r2SCAN gives Au-197 Moessbauer spectrometry of Pd3Au2Sn8 [Cmmm, no. 65] a gold quadrupole splitting Δ of 0.30 mm/s, an electric field gradient Vzz at Au of 2.59 ×10²¹ V/m² and an electric field gradient asymmetry η at the gold nucleus of 0.67.

HSE06 gives interstitial Pt in amorphous TiO2 (mean over sites) (remark: this method missed its lab check; a learned potential made the glass; often inside a band) a vertical charge transition level above the VBM, charge +3 to +4 of 0.07 eV and a vertical charge transition level below the CBM, charge +3 to +4 of 4.17 eV.

r2SCAN+rVV10 shifted to the HSE06 gap predicts that Sb3NS3 [P63/m] has a n at 589 nm of 2.89.

r2SCAN+rVV10 with HSE06 band edges predicts that an Al self-interstitial in InAlSb2 [P-4m2, no. 115] (defect formation energy minimized over growth conditions) (remark: further charges may be stable) has a formation energy at the VBM for charge state +1 of 1.24 eV and a formation energy at the VBM for charge state 0 of 2.49 eV.

r2SCAN predicts that Zn4P6N12S [I-43m] (at 300 K) has a percent 4-phonon contribution to τ⁻¹ of heat-carrying phonons of 4 and a percentage of lattice thermal conductivity from wave-like tunnelling of 1.

r2SCAN predicts that K2IrTe3O12 [C2/m] has a size of the spin moment per iridium atom with spin-orbit interaction included of 0.36 Bohr magnetons.

r2SCAN with spin–orbit coupling predicts that Rb2MnI2Cl4 [I4/mmm, no. 139] has a MAE/V of 0.57 MJ/m³ and a magnetic anisotropy energy (MAE) of 0.98 meV per magnetic atom.

r2SCAN gives TlMnRuO6 [P312] a magnon band width of 49 meV and a max. magnon speed of 13 km/s.

r2SCAN gives Au-197 Moessbauer spectrometry of Ag2AuAsS4 [I-4, no. 82] a gold quadrupole splitting Δ of -0.56 mm/s, an electric field gradient Vzz at Au of -5.29 ×10²¹ V/m² and an electric field gradient asymmetry η at the gold nucleus of 0.00.

r2SCAN predicts that D022 VPd3 has a root-mean-square displacement of V along one axis at 0 K of 0.044 angstrom and a root-mean-square displacement of Pd along one axis at 0 K of 0.036 angstrom.

r2SCAN+rVV10 gives Cu2(OH)3Cl [P21/m] (at 300 K) a median velocity of phonons carrying heat along the best-conducting direction of 2.4 km/s and a median heat-carrier lifetime in the most thermally conductive direction of 5.2 ps.

r2SCAN with HSE06 band edges predicts that Nb on the Mg site in Mg3Nb2O8 [Cmce, no. 64] (at (0, 0, 0) on Wyckoff site 4a, growth optimized to form this defect) has a formation energy at the VBM for charge state +3 of -8.07 eV, a formation energy at the VBM for charge state +2 of -5.60 eV, a formation energy at the VBM for charge state +1 of -2.15 eV, a formation energy at the VBM for charge state 0 of 2.31 eV, a formation energy at the VBM for charge state -1 of 7.47 eV and a formation energy at the VBM for charge state -2 of 12.76 eV.

r2SCAN gives Ir-193 Moessbauer spectrometry of TaRhIr [P6_3/mmc, no. 194] an iridium quadrupole splitting Δ of -2.20 mm/s, an electric field gradient Vzz at Ir of -14.3 ×10²¹ V/m² and an electric field gradient asymmetry η at the iridium nucleus of 0.00.

r2SCAN with hybrid band edges gives the interface between a-Al0.5Ca0.5O0.91N0.23 and Si3Ge (remark: a learned potential made the glass; this method failed its lab check) a barrier height for electrons going from Si3Ge to Al0.5Ca0.5O0.91N0.23 of 1.662 eV.

HSE06 predicts that a substitutional Al impurity at the Si site paired with a substitutional C impurity at the O site in α-quartz silicon(IV) oxide (remark: Al_Si–C_O(0) is lower with its parts further apart) has a binding energy Eb (neutral defects, > 0 is attractive) of 1.93 eV.

r2SCAN predicts that Cs8Ag2HgO [P-1, no. 2] has an electric field gradient Vzz at O of -0.92 ×10²¹ V/m², an electric field gradient asymmetry η at the oxygen nucleus of 0.69, an O quadrupolar coupling magnitude of 0.567 MHz and a highest ν_NQR(O) of 0.158 MHz.

r2SCAN predicts that Au-197 Moessbauer spectrometry of Sr2Au6GaSi [R-3m, no. 166] has a gold quadrupole splitting Δ of -2.22 mm/s, an electric field gradient Vzz at Au of -20.5 ×10²¹ V/m² and an electric field gradient asymmetry η at the gold nucleus of 0.35.

r2SCAN gives CaIn4 [Imma, no. 74] a formation energy relative to the convex hull of 41 meV atom⁻¹.

r2SCAN with spin–orbit coupling predicts that mobile holes (h⁺) in gamma-indium sesquiselenide [P6_1, no. 169] has a peak thermoelectric power factor per relaxation time at 300 K of 5.1 ×10¹⁰ W/(m K² s), a peak thermoelectric power factor per relaxation time at 600 K of 10 ×10¹⁰ W/(m K² s) and a peak thermoelectric power factor per relaxation time at 900 K of 12 ×10¹⁰ W/(m K² s).

r2SCAN gives Ru5GaAl4 [P4/mmm, no. 123] a CIE 1976 b* coordinate of -8.

r2SCAN predicts that Sr2RhHfO6 [Fm-3m, no. 225] has a TC of 227 K, a mean-field transition temperature TMF of 314 K, a Curie-Weiss temperature θCW of 314 K, a magnon stiffness of 528 meV Å² and an exchange stiffness of 1.6 pJ/m.

r2SCAN gives a random alloy of Zn0.5Mn0.5S [F-43m] a net spin magnetic moment per atom of 0.00 μB per atom.

r2SCAN gives CsOs(PO4)2 [P-3, no. 147] an Os quadrupolar coupling magnitude of 61.3 MHz and a highest ν_NQR(Os) of 31.6 MHz.

r2SCAN gives BaMg2IrZn [P4/mmm, no. 123] an electric field gradient Vzz at Ir of -12.2 ×10²¹ V/m², an electric field gradient asymmetry η at the iridium nucleus of 0.00, an Ir quadrupolar coupling magnitude of 241 MHz and a highest ν_NQR(Ir) of 121 MHz.